DFT results

Crystal	Symmetry	Case	Theory	Remark	Result	measured
cubic TaHfWMo intermetallic	F-43m	-	MS2	-	density of states within about 0.2 eV of the Fermi level 1.117 states/eV per atom; mean Fermi velocity 5.658 10⁵ m/s	-
CuAg2SnSe4	I-4	-	DFT (PBEsol)	-	density of states within about 0.2 eV of the Fermi level 0.558 states/eV per atom	-
rhombohedral CuLaO3	-	-	HSEsol	-	density of states within about 0.2 eV of the Fermi level 0.190 states/eV per atom	-
tetragonal TaNbWMo intermetallic	P4mm	-	DFT (PBEsol)	-	density of states within about 0.2 eV of the Fermi level 0.601 states/eV per atom; mean Fermi velocity 7.218 10⁵ m/s; shear modulus (Hill average) 86.03 GPa; Young's modulus (Hill average) 231.3 GPa; elastic constant C11 402.6 GPa; elastic constant C12 171.8 GPa	TaNbWMo (Im-3m): Young's modulus = 220 GPa (296 K, from compression stress-strain curve, compression test)
TiNiCuAl	P-6m2	on the lattice of ZrNiCuAl	DFT (PBEsol)	-	density of states within about 0.2 eV of the Fermi level 0.703 states/eV per atom	-
hexagonal ScTi5 intermetallic	P-62m	in the ScZr5 lattice	HSE06 hybrid DFT	-	density of states within about 0.2 eV of the Fermi level 0.628 states/eV per atom	-
orthorhombic CHfNTi3	Amm2	-	HSE06 hybrid DFT	-	density of states within about 0.2 eV of the Fermi level 0.383 states/eV per atom	-
L12 Pt3Zn	Pm-3m	-	r²SCAN+rVV10	-	density of states within about 0.2 eV of the Fermi level 0.819 states/eV per atom; mean Fermi velocity 4.706 10⁵ m/s	-
orthorhombic BaSrPt2Ge6 (barium strontium platinum germanide)	Amm2	under uniaxial strain of -1% in the [001] direction	rev-vdW-DF2	-	density of states within about 0.2 eV of the Fermi level 0.328 states/eV per atom; energy relative to the unstrained cell 0.579 meV/atom; uniaxial stress, positive in tension -0.906 GPa	-
triclinic As2Cd2Ge2P2PbSn	P1	(100) plane strained biaxially by +0.8%	r2SCAN meta-GGA	-	density of states within about 0.2 eV of the Fermi level 0.067 states/eV per atom; energy relative to the unstrained cell 0.952 meV/atom; mean in-plane stress, positive in tension 0.753 GPa	-
orthorhombic Zr2MgAl intermetallic	Cmmm	in the Zr2ZnAl lattice	WC	-	density of states within about 0.2 eV of the Fermi level 0.805 states/eV per atom	-
trigonal Hf2SSe5W	P3m1	-	DFT-LDA	-	density of states within about 0.2 eV of the Fermi level 0.219 states/eV per atom	-
Rh3PdGa2	P-3m1	-	MN15-L	-	density of states within about 0.2 eV of the Fermi level 0.632 states/eV per atom	-
rhombohedral Ta3Mo4 intermetallic	R3m	-	DFT-LDA	-	density of states within about 0.2 eV of the Fermi level 0.526 states/eV per atom	-
Y2Cu2In	Immm	-	HISS	-	density of states within about 0.2 eV of the Fermi level 0.515 states/eV per atom	-
orthorhombic TaRuNiCu intermetallic	Pmmm	-	HISS	-	density of states within about 0.2 eV of the Fermi level 0.131 states/eV per atom; shear modulus (Hill average) 110.8 GPa; Young's modulus (Hill average) 289.3 GPa; Poisson's ratio (Hill average) 0.305; longitudinal speed of sound in a polycrystal 5.539 km/s; transverse speed of sound in a polycrystal 2.933 km/s	-
hexagonal CaAg3B (calcium silver boride)	P-6m2	-	r2SCAN meta-GGA	-	density of states within about 0.2 eV of the Fermi level 0.373 states/eV per atom; Drude plasma energy (mean over directions) 5.389 eV; Drude plasma energy (in the basal plane) 4.140 eV; Drude plasma energy (along c) 7.269 eV; resistivity times mean free path, ρλ (mean over directions) 13.89 10⁻¹⁶ Ω m²; resistivity times mean free path, ρλ (in the basal plane) 21.52 10⁻¹⁶ Ω m²	-
orthorhombic TiRhPdAg intermetallic	Pmmm	in the ZrRhPdAg lattice	DFT (PBEsol)	-	density of states within about 0.2 eV of the Fermi level 0.394 states/eV per atom; mean Fermi velocity 2.592 10⁵ m/s	-
tetragonal Al3N2P	I-4m2	in the Ga3N2P lattice	DFT (PBEsol)	-	density of states within about 0.2 eV of the Fermi level 0.053 states/eV per atom	-
PtNi2	Cmcm	-	DFT (PBEsol)	-	density of states within about 0.2 eV of the Fermi level 1.488 states/eV per atom; spin polarisation near the Fermi level -63.96 %; largest spin moment on one atom 0.739 μB	-
Zr2GaC	R-3m	-	HSE06 hybrid DFT	-	density of states within about 0.2 eV of the Fermi level 0.270 states/eV per atom; mean Fermi velocity 6.361 10⁵ m/s	-
WCu	P63/mmc	-	HSE06 hybrid DFT	-	density of states within about 0.2 eV of the Fermi level 0.717 states/eV per atom; mean Fermi velocity 3.392 10⁵ m/s	-
NiAs-type STi	-	under biaxial strain of -2.4% in the (10-10) plane, other dimensions fixed	HSE06 hybrid DFT	doubtful: the average over energy may be far from the value at the Fermi level itself, and can even change the other way	density of states within about 0.2 eV of the Fermi level 0.324 states/eV per atom	-
tetragonal HfTaSi2 (hafnium tantalum silicide)	P4/mmm	in the HfTaAl2 lattice	HSE12	-	density of states within about 0.2 eV of the Fermi level 0.429 states/eV per atom	-